LDA run on Ga3YN4 (Pmm2, orthorhombic) finished: relative permittivity εr (electronic contribution, averaged over directions) = 6.750, isotropically averaged refractive index n(λ → ∞) = 2.598
AK13 run on Al2Cu3ScO6 (P-3m1, trigonal) finished: relative permittivity εr (electronic contribution, averaged over directions) = 5.142, isotropically averaged refractive index n(λ → ∞) = 2.268, Δn (ne − no) = -0.276
GGA-PBEsol run on CsRbOsO2F4 (Cm), -1.5% biaxial strain in the (001) plane (remark: doubtful) finished: relative permittivity εr (electronic contribution, averaged over directions) = 2.737, isotropically averaged refractive index n(λ → ∞) = 1.654
GGA-PBEsol run on orthorhombic BaSi2, -3% uniaxial strain along [010], other dimensions held (remark: doubtful) finished: relative permittivity εr (electronic contribution, averaged over directions) = 14.90, isotropically averaged refractive index n(λ → ∞) = 3.860
r²SCAN run on ordered Cs0.25Rb0.25Li0.5I (Imm2, orthorhombic), +1% biaxial strain in the (100) plane finished: relative permittivity εr (electronic contribution, averaged over directions) = 2.895, isotropically averaged refractive index n(λ → ∞) = 1.702
GGA-PBEsol run on ScGe2SbSe4S (Cm, monoclinic) (remark: doubtful) finished: relative permittivity εr (electronic contribution, averaged over directions) = 25.20, isotropically averaged refractive index n(λ → ∞) = 5.020
GGA-PBEsol run on Lu2Se3 (P21/m, monoclinic) (remark: doubtful) finished: relative permittivity εr (electronic contribution, averaged over directions) = 9.416, isotropically averaged refractive index n(λ → ∞) = 3.068
GGA-PBEsol run on ordered Cs0.5K0.5TaO3 (Fm-3m, cubic) finished: relative permittivity εr (electronic contribution, averaged over directions) = 5.974, isotropically averaged refractive index n(λ → ∞) = 2.444, Δn (ne − no) = 0.000
GGA-PBEsol run on ordered In0.2Al0.8Sb (Cm, monoclinic) (remark: doubtful) finished: relative permittivity εr (electronic contribution, averaged over directions) = 12.80, isotropically averaged refractive index n(λ → ∞) = 3.577
GGA-PBEsol run on CdMgSrAs2O8 (R3, rhombohedral) finished: relative permittivity εr (electronic contribution, averaged over directions) = 3.639, isotropically averaged refractive index n(λ → ∞) = 1.908, Δn (ne − no) = -0.028
GGA-PBEsol run on Rb2K2Sr3CaP4 (Fmm2) (remark: doubtful) finished: relative permittivity εr (electronic contribution, averaged over directions) = 5.778, isotropically averaged refractive index n(λ → ∞) = 2.404
GGA-PBEsol run on Zn2Cd3In2S8 (F222) (remark: doubtful) finished: relative permittivity εr (electronic contribution, averaged over directions) = 6.339, isotropically averaged refractive index n(λ → ∞) = 2.518
GGA-PBEsol run on ordered Cd0.2Zn0.8Te0.8S0.2 (I-4, tetragonal) (remark: doubtful) finished: relative permittivity εr (electronic contribution, averaged over directions) = 8.712, isotropically averaged refractive index n(λ → ∞) = 2.952
GGA-PBEsol run on Cd2HgZnS4 (Amm2) (remark: doubtful) finished: relative permittivity εr (electronic contribution, averaged over directions) = 7.464, directionally averaged lattice thermal conductivity κL at 300 K = 2.478 W/m·K, mean phonon thermal conductivity κph at 300 K, excluding phonon-isotope scattering = 2.533 W/m·K, isotropically averaged refractive index n(λ → ∞) = 2.732
LDA run on CaRbH2F (P4/mmm, tetragonal), +1.6% uniaxial strain along [100] finished: relative permittivity εr (electronic contribution, averaged over directions) = 2.919, isotropically averaged refractive index n(λ → ∞) = 1.708
GGA-PBEsol run on MgCd5Se4Te2 (P31m) (remark: doubtful) finished: relative permittivity εr (electronic contribution, averaged over directions) = 7.432, directionally averaged lattice thermal conductivity κL at 300 K = 3.094 W/m·K, lattice contribution to the thermal conductivity normal to the c axis at 300 K = 3.131 W/m·K, κL along the c axis at 300 K = 3.020 W/m·K, mean phonon thermal conductivity κph at 300 K, excluding phonon-isotope scattering = 3.128 W/m·K, isotropically averaged refractive index n(λ → ∞) = 2.726
r²SCAN+D4 run on In2O3 (R-3, rhombohedral), +1.5% shear strain between [11-20] and [1-100] finished: relative permittivity εr (electronic contribution, averaged over directions) = 4.253, isotropically averaged refractive index n(λ → ∞) = 2.062 [measured: unstrained In2O3 (Ia-3): electronic permittivity = 4.5, refractive index = 2.043 (single crystal, at 800 nm)]
r²SCAN+D3(BJ)-ATM run on GaCd2AgSe4 (I-42m, tetragonal) (remark: doubtful) finished: relative permittivity εr (electronic contribution, averaged over directions) = 7.083, isotropically averaged refractive index n(λ → ∞) = 2.662
r²SCAN+D3(BJ) run on Y2B2O4SeS (Cm, monoclinic) finished: relative permittivity εr (electronic contribution, averaged over directions) = 3.761, isotropically averaged refractive index n(λ → ∞) = 1.939
PBEsol+D3(BJ) run on InNaCs2Br6 (Fm-3m, cubic) finished: relative permittivity εr (electronic contribution, averaged over directions) = 3.378, isotropically averaged refractive index n(λ → ∞) = 1.838, Δn (ne − no) = 0.000
GGA-PBEsol run on ordered Mg0.5Zn0.5S0.25Te0.75 (Pmm2, orthorhombic), +2% uniaxial strain along [100] (remark: doubtful) finished: relative permittivity εr (electronic contribution, averaged over directions) = 6.885, isotropically averaged refractive index n(λ → ∞) = 2.624
GGA-PBEsol run on ordered RhAsSe0.75S0.25 (R3, rhombohedral) finished: relative permittivity εr (electronic contribution, averaged over directions) = 20.57, isotropically averaged refractive index n(λ → ∞) = 4.536
r²SCAN+D3(BJ) run on GaInZn4O7 (P63/mmc, hexagonal), -1.2% biaxial strain in the (11-20) plane finished: relative permittivity εr (electronic contribution, averaged over directions) = 4.130, isotropically averaged refractive index n(λ → ∞) = 2.032
GGA-PBEsol run on ordered Lu2Se2.5S0.5 (P-1, triclinic) (remark: doubtful) finished: relative permittivity εr (electronic contribution, averaged over directions) = 8.242, isotropically averaged refractive index n(λ → ∞) = 2.871
r²SCAN run on Sr4BaN2Se2 (C2/m, monoclinic), on the lattice of BaSr4N2S2 (remark: doubtful) finished: relative permittivity εr (electronic contribution, averaged over directions) = 5.636, isotropically averaged refractive index n(λ → ∞) = 2.374
GGA-PBEsol run on PbCd3Se2Te2 (Cm) finished: relative permittivity εr (electronic contribution, averaged over directions) = 9.630, isotropically averaged refractive index n(λ → ∞) = 3.103
GGA-PBEsol run on NiBaF6 (R-3m, rhombohedral), +2% uniaxial strain along [1-100], other dimensions held finished: relative permittivity εr (electronic contribution, averaged over directions) = 3.120, isotropically averaged refractive index n(λ → ∞) = 1.766
r²SCAN+D3(BJ)-ATM run on Ac2NOBr (I-4m2, tetragonal) finished: relative permittivity εr (electronic contribution, averaged over directions) = 4.787, isotropically averaged refractive index n(λ → ∞) = 2.188
GGA-PBEsol run on NaK2N9 (C2/m, monoclinic) finished: relative permittivity εr (electronic contribution, averaged over directions) = 2.280, isotropically averaged refractive index n(λ → ∞) = 1.510
EV93 run on SrSnO3 (Imma), +1.5% shear strain between [010] and [100] finished: relative permittivity εr (electronic contribution, averaged over directions) = 4.088, isotropically averaged refractive index n(λ → ∞) = 2.022
GGA-PBEsol run on Ca4Sr2TeS5 (C2, monoclinic) finished: relative permittivity εr (electronic contribution, averaged over directions) = 5.413, isotropically averaged refractive index n(λ → ∞) = 2.327
GGA-PBEsol run on RhLiS2 (P-3m1, trigonal), +3% shear strain between [0001] and [1-100] (remark: doubtful) finished: relative permittivity εr (electronic contribution, averaged over directions) = 14.65, isotropically averaged refractive index n(λ → ∞) = 3.828